formula; symmetry; method; remark; ΔEf [eV/atom]
monoclinic Ti4PAsBiSb; P2/m; SOGGA; -; -0.7
trigonal TaZr2W3C3; P3m1; WC; doubtful: it includes the strain energy of another functional's geometry; -0.4
triclinic Hf2ZrTaSe2Te6; P1; LDA; doubtful: it includes the strain energy of another functional's geometry; -0.8
rhombohedral Mg4S3Te; R3m; r2SCAN; -; -1.5
trigonal KYS2; P-3m1; PBEsol; -; -1.9
Heusler MnPd2Ge; -; r²SCAN+rVV10; -; -0.5
rhombohedral Sn2BiSbS5; R3m; SOGGA; doubtful: it includes the strain energy of another functional's geometry; -0.3
monoclinic LuSc2S4; C2/m; r²SCAN+SOC; doubtful: it includes the strain energy of another functional's geometry; -2.3
Pt8Cu; I4/mmm; LDA; -; 0.0
rhombohedral InAsO3; R3m; LDA; -; -1.6
monoclinic Sn2STeSe2; Cm; optPBE-vdW; -; -0.2
orthorhombic TaMoCo2; Pmmm; MS1; doubtful: it includes the strain energy of another functional's geometry; 0.0
trigonal SnTiS2Se2; P3m1; rVV10; -; -0.8
orthorhombic CoPt2NiAl4; Cmmm; HSE06; doubtful: it includes the strain energy of another functional's geometry; -0.8
FeAs2O; Pmc21; rVV10; -; -0.3
monoclinic In2AlNAs2; Cm; PET-OMAD-S (machine-learned potential); -; -0.2
tetragonal CsSrH2F; P4/mmm; r²SCAN+D3(BJ)-ATM; -; -1.6
BeZn2S3; P3m1; SevenNet-l3i5 (machine-learned potential); -; -0.9
tetragonal ZrTiRu; I4mm; r2SCAN; -; -0.5
orthorhombic GaIn4As3N2; Imm2; HSE06; -; -0.1
monoclinic MgGeAs2O8; C2/m; r²SCAN+rVV10; -; -1.8
In5Ga2Sb7; R3m; PET-OMAD-S (machine-learned potential); -; -0.1
trigonal RbLiGeF6; P312; SCAN+rVV10; -; -3.0
ZrHfCN; I-4m2; MACE-MPA-0 (machine-learned potential); -; -1.4